Computed values

| crystal | case | method | remark | result |
|---|---|---|---|---|
| loss of one H atom from adsorbed CH2CH to the Mo(110) surface, leaving CH2C* and H* | - | rev-vdW-DF2 | - | breaking C-H bond distance at the TS 1.75 Å; modulus of the imaginary harmonic frequency of the transition structure on a rigid slab 861 cm^-1; net charge on the adsorbate at the saddle point (Bader partitioning) -1.12 e; ΔZPE‡ (forward) -0.13 eV |
| cyclo[CH2CH2CH2CH2CH2CH2CH2CH2]* → cyclo[CH2CH2CH2CH2CH2CH2CH2CH]* + H* on Rh(211) | - | rev-vdW-DF2 | - | breaking C-H bond distance at the TS 1.63 Å; modulus of the imaginary harmonic frequency of the transition structure on a rigid slab 620 cm^-1; net charge on the adsorbate at the saddle point (Bader partitioning) -0.03 e; ΔZPE‡ (forward) -0.16 eV |
| loss of one H atom from adsorbed CH3CHO to the Ru(0001) surface, leaving CH2CHO* and H* | - | rev-vdW-DF2 | - | breaking C-H bond distance at the TS 1.47 Å; modulus of the imaginary harmonic frequency of the transition structure on a rigid slab 837 cm^-1; net charge on the adsorbate at the saddle point (Bader partitioning) -0.50 e; ΔZPE‡ (forward) -0.17 eV |
| the reaction cyclo[CH2CH2CH2CHCH]* → cyclo[CH2CH2CHCHCH]* + H* on Al-terminated Al3Ti(110) | - | rev-vdW-DF2 | - | breaking C-H bond distance at the TS 1.52 Å; modulus of the imaginary harmonic frequency of the transition structure on a rigid slab 1120 cm^-1; net charge on the adsorbate at the saddle point (Bader partitioning) -0.92 e; ΔZPE‡ (forward) -0.18 eV |
| loss of one H atom from adsorbed CH2CHCH2 to the Co(0001) surface, leaving CH2CHCH* and H* | - | rev-vdW-DF2 | - | breaking C-H bond distance at the TS 1.69 Å; modulus of the imaginary harmonic frequency of the transition structure on a rigid slab 781 cm^-1; net charge on the adsorbate at the saddle point (Bader partitioning) -0.67 e; ΔZPE‡ (forward) -0.14 eV |
| reaction cyclo[C(CH3)CH2CH2CHCH]* → MeCpH* + H* on Ir(211) | MeCpH: 1-methylcyclopentadiene | rev-vdW-DF2 | - | breaking C-H bond distance at the TS 1.40 Å; modulus of the imaginary harmonic frequency of the transition structure on a rigid slab 573 cm^-1; net charge on the adsorbate at the saddle point (Bader partitioning) 0.02 e; ΔZPE‡ (forward) -0.13 eV |
| the reaction CH3CCHCCH3* → CH3CCHCCH2* + H* on Al/Ni-terminated NiAl(110) | - | rev-vdW-DF2 | - | breaking C-H bond distance at the TS 1.63 Å; modulus of the imaginary harmonic frequency of the transition structure on a rigid slab 881 cm^-1; net charge on the adsorbate at the saddle point (Bader partitioning) -1.73 e; ΔZPE‡ (forward) -0.13 eV |
| loss of one H atom from adsorbed CH3NHCH2 to the Ni(111) surface, leaving CH3NHCH* and H* | - | rev-vdW-DF2 | - | breaking C-H bond distance at the TS 1.71 Å; modulus of the imaginary harmonic frequency of the transition structure on a rigid slab 816 cm^-1; net charge on the adsorbate at the saddle point (Bader partitioning) -0.21 e; ΔZPE‡ (forward) -0.13 eV |
| CH3NH(ads) → CH2NH(ads) + H(ads) on NiSi(111) with mixed Ni/Si termination | - | rev-vdW-DF2 | the barrier may be too low, as DFT didn't follow the whole path | breaking C-H bond distance at the TS 1.85 Å; modulus of the imaginary harmonic frequency of the transition structure on a rigid slab 390 cm^-1; net charge on the adsorbate at the saddle point (Bader partitioning) -0.81 e; ΔZPE‡ (forward) -0.12 eV |
| the reaction CH3CHCH2* → CH2CHCH2* + H* on Si-terminated MnP-type RhSi(011) (axes b < a < c) | - | rev-vdW-DF2 | - | breaking C-H bond distance at the TS 1.47 Å; modulus of the imaginary harmonic frequency of the transition structure on a rigid slab 635 cm^-1; net charge on the adsorbate at the saddle point (Bader partitioning) -0.35 e; ΔZPE‡ (forward) -0.17 eV |
| CH3N(C)CHCH2(ads) → CH3N(C)CHCH(ads) + H(ads) on CoAl(110) with mixed Al/Co termination | - | rev-vdW-DF2 | the program warned about an electronic state | breaking C-H bond distance at the TS 1.69 Å; modulus of the imaginary harmonic frequency of the transition structure on a rigid slab 739 cm^-1; net charge on the adsorbate at the saddle point (Bader partitioning) -1.32 e; ΔZPE‡ (forward) -0.21 eV |
| loss of one H atom from adsorbed CH3CH(CH3)NCH2 to the surface, forming CH3CH(CH3)NCH* and H*, on Si-terminated CoSi2(111) | - | rev-vdW-DF2 | - | breaking C-H bond distance at the TS 1.48 Å; modulus of the imaginary harmonic frequency of the transition structure on a rigid slab 871 cm^-1; net charge on the adsorbate at the saddle point (Bader partitioning) -1.09 e; ΔZPE‡ (forward) -0.15 eV |
| reaction CH3NCH* + O* → CH3NC* + OH* on the Cu(111) surface | - | rev-vdW-DF2 | - | breaking C-H bond distance at the TS 1.28 Å; H–O distance in the transition state, forming bond 1.33 Å; modulus of the imaginary harmonic frequency of the transition structure on a rigid slab 1096 cm^-1; net charge on the adsorbate at the saddle point (Bader partitioning) -0.77 e; ΔZPE‡ (forward) -0.15 eV |
| the reaction CH4* → CH3* + H* on Ru/Si-terminated CsCl-type RuSi(110) | - | rev-vdW-DF2 | - | breaking C-H bond distance at the TS 1.68 Å; modulus of the imaginary harmonic frequency of the transition structure on a rigid slab 666 cm^-1; net charge on the adsorbate at the saddle point (Bader partitioning) -0.16 e; ΔZPE‡ (forward) -0.10 eV |
| reaction Rh(CH3CH(CH2)CH3)Cl2* → Rh(CH3C(CH2)CH3)Cl2* + H* on Al/Rh-terminated RhAl(110) | - | rev-vdW-DF2 | the saddle is mainly another motion than the bond's breaking; further bonds break past the saddle | breaking C-H bond distance at the TS 1.18 Å; modulus of the imaginary harmonic frequency of the transition structure on a rigid slab 65 cm^-1; net charge on the adsorbate at the saddle point (Bader partitioning) -1.40 e; ΔZPE‡ (forward) -0.07 eV |
| elementary step CH3N(CH2)CHCHN(CH3)CH3* → CH3N(CH2)CHCHN(CH2)CH3* + H* on the Ni-terminated (100) surface of δ-Ni2Si (axes b < a < c) | - | rev-vdW-DF2 | - | breaking C-H bond distance at the TS 1.60 Å; modulus of the imaginary harmonic frequency of the transition structure on a rigid slab 956 cm^-1; net charge on the adsorbate at the saddle point (Bader partitioning) -0.03 e; ΔZPE‡ (forward) -0.13 eV |